Computed values

GGA-PBEsol gives a single Mn atom adsorbed on W(211) a shortest distance to an W atom at the transition state of the lowest-barrier hop of 2.52 Å, a Δz from the clean surface's topmost atom, at the saddle point of the hop with the lowest activation energy of 1.29 Å, a Bader charge at the saddle point for the most favorable hop of 0.20 e and a magnitude of the adatom's Hirshfeld spin moment at the transition state of the lowest-barrier hop of 3.73 Bohr magnetons.